Computed values

With HSE06 on r2SCAN geometries, we obtain for an O atom (bonded to 1 In and 2 Ga; 3.22 Å from the defect) at interstitial H (charge +1; as a hydroxyl; nearest metals Ga at 2.4 Å, Ga at 2.5 Å, Ga at 2.5 Å, Ga at 2.6 Å and In at 3.2 Å) in non-crystalline In-Ga oxide of metal composition In:Ga = 1:1 (remark: such values missed their lab check; a learned potential made the glass) a ¹⁷O quadrupolar coupling constant C_Q of 3.61 MHz.
Calculations on an O atom (bonded to 1 In, 1 Ga and 2 Zn at 1.94 to 2.27 Å) in amorphous oxide with a metal composition of In:Ga:Zn = 2:3:1 (defect-free, quenched sample 6) with LAK on r2SCAN geometries (remark: such values missed their lab check; a learned potential made the glass; the sign means little, as η is near 1) yield a ¹⁷O quadrupolar coupling constant C_Q of -1.77 MHz.
Calculations on an O atom (bonded to 4 In; 3.03 Å from the defect) at an O vacancy (charge +2; the missing O was bonded to 3 In; nearest metals In at 1.8 Å, In at 2.4 Å, In at 2.5 Å, In at 3.2 Å and In at 3.3 Å) in amorphous oxide with a metal composition of In:Ga:Zn = 10:1:1 with LAK on r2SCAN geometries (remark: such values missed their lab check; a learned potential made the glass) yield a ¹⁷O quadrupolar coupling constant C_Q of 1.49 MHz.
With r2SCAN with semicore states, we obtain for an O atom (bonded to 4 In at 2.15 to 2.20 Å) in amorphous In-Zn oxide (In:Zn = 5:1) (defect-free, quenched sample 4) (remark: such values missed their lab check; a learned potential made the glass) a ¹⁷O quadrupolar coupling constant C_Q of 1.72 MHz.
Calculations on an O atom (bonded to 2 In and 2 Zn at 1.95 to 2.21 Å) in amorphous In-Zn oxide (In:Zn = 1:3) (defect-free, quenched sample 5) with r2SCAN with semicore states (remark: such values missed their lab check; a learned potential made the glass) yield a ¹⁷O quadrupolar coupling constant C_Q of 2.32 MHz.
Calculations on an O atom (bonded to 4 In; 2.28 Å from the defect) at interstitial H (charge -1; as H on metal; nearest metals In at 1.7 Å, In at 2.0 Å, In at 3.0 Å, In at 3.3 Å and In at 3.4 Å) in non-crystalline In-Ga oxide of metal composition In:Ga = 3:1 with HSE06 on r2SCAN geometries (remark: such values missed their lab check; a learned potential made the glass; usually not the lowest form at this charge) yield a ¹⁷O quadrupolar coupling constant C_Q of -2.10 MHz.
Calculations on an O atom (bonded to 2 Ga and 1 Zn; 2.90 Å from the defect) at an O vacancy (charge 0; the missing O was bonded to 2 Ga and 1 Zn; nearest metals Ga at 1.3 Å, Ga at 1.5 Å, Zn at 3.1 Å, Ga at 3.9 Å and In at 3.9 Å) in a-InGaZnO4 at a low density of 5.24 g/cm³ with HSE06 on r2SCAN geometries (remark: such values missed their lab check; a learned potential made the glass) yield a ¹⁷O quadrupolar coupling constant C_Q of 4.15 MHz.
Calculations on an O atom (bonded to 2 Ga and 1 Zn; 2.75 Å from the defect) at interstitial H (charge -1; as a hydroxyl; nearest metals Ga at 2.5 Å, Zn at 2.6 Å, Zn at 2.7 Å, Ga at 2.7 Å and Ga at 3.6 Å) in non-crystalline Ga-Zn oxide of metal composition Ga:Zn = 1:1 with r2SCAN (remark: such values missed their lab check; a learned potential made the glass; metals trap two of the electrons; includes a lasting rearrangement of the glass) yield a ¹⁷O quadrupolar coupling constant C_Q of 4.92 MHz and an EFG asymmetry parameter η of 0.23.
Calculations on an O atom (bonded to 1 Ga and 3 Zn at 1.83 to 2.46 Å) in amorphous oxide with a metal composition of In:Ga:Zn = 1:1:4 (defect-free, quenched sample 6) with LAK on r2SCAN geometries (remark: such values missed their lab check; a learned potential made the glass) yield a ¹⁷O quadrupolar coupling constant C_Q of 4.03 MHz.
Calculations on an O atom (bonded to 3 In and 1 Zn at 1.94 to 2.42 Å) in non-crystalline In-Zn oxide of metal composition In:Zn = 1:1 (defect-free, quenched sample 5) with r2SCAN with semicore states (remark: such values missed their lab check; a learned potential made the glass) yield a ¹⁷O quadrupolar coupling constant C_Q of 4.20 MHz.
Calculations on an O atom (bonded to 1 In, 1 Ga and 1 Zn; 2.93 Å from the defect) at an O vacancy holding two H (charge 0; as two H on metals; the missing O was bonded to 2 In and 2 Zn; nearest metals In at 2.2 Å, In at 2.2 Å, Zn at 2.4 Å, Zn at 3.1 Å and Zn at 3.1 Å) in amorphous oxide with a metal composition of In:Ga:Zn = 2:1:3 with r2SCAN (remark: such values missed their lab check; a learned potential made the glass) yield a ¹⁷O quadrupolar coupling constant C_Q of 4.95 MHz and an EFG asymmetry parameter η of 0.30.
Calculations on an O atom (bonded to 3 Ga at 1.80 to 1.91 Å) in amorphous Ga-Zn oxide (Ga:Zn = 5:1) (defect-free, quenched sample 7) with LAK on r2SCAN geometries (remark: such values missed their lab check; a learned potential made the glass) yield a ¹⁷O quadrupolar coupling constant C_Q of 4.57 MHz.
With r2SCAN, we obtain for an O atom (bonded to 1 In and 2 Ga; 2.74 Å from the defect) at an O vacancy holding two H (charge +2; as one H on metal and a hydroxyl; the missing O was bonded to 3 Ga and 1 Zn; nearest metals Ga at 1.8 Å, Ga at 2.0 Å, Ga at 2.4 Å, Zn at 2.7 Å and Ga at 3.5 Å) in amorphous oxide with a metal composition of In:Ga:Zn = 1:4:1 (remark: such values missed their lab check; a learned potential made the glass) a ¹⁷O quadrupolar coupling constant C_Q of 3.82 MHz and an EFG asymmetry parameter η of 0.82.
Calculations on an O atom (bonded to 3 Ga; to 4 Ga without the defect; 3.40 Å from the defect) at interstitial H (charge -1; as a hydroxyl; nearest metals Ga at 2.3 Å, Ga at 2.8 Å, Ga at 2.8 Å, Ga at 2.8 Å and Ga at 3.2 Å) in non-crystalline In-Ga oxide of metal composition In:Ga = 1:5 with HSE06 on r2SCAN geometries (remark: such values missed their lab check; a learned potential made the glass; the structure isn't a minimum in HSE06; metals trap two of the electrons, and in HSE06 such forms are almost never as stable as charge +1) yield a ¹⁷O quadrupolar coupling constant C_Q of 5.37 MHz.
With LAK on r2SCAN geometries, we obtain for an O atom (bonded to 2 In and 1 Zn; 3.80 Å from the defect) at an O vacancy (charge +2; the missing O was bonded to 2 In and 1 Ga; nearest metals Ga at 1.7 Å, In at 2.1 Å, In at 2.3 Å, In at 3.2 Å and Ga at 3.3 Å) in amorphous In-Ga-Zn oxide (In:Ga:Zn = 3:1:1) (remark: such values missed their lab check; a learned potential made the glass) a ¹⁷O quadrupolar coupling constant C_Q of 4.53 MHz.
With LAK on r2SCAN geometries, we obtain for an O atom (bonded to 4 In at 2.19 to 2.34 Å) in amorphous In-Zn oxide (In:Zn = 2:1) (defect-free, quenched sample 6) (remark: such values missed their lab check; a learned potential made the glass) a ¹⁷O quadrupolar coupling constant C_Q of 2.63 MHz.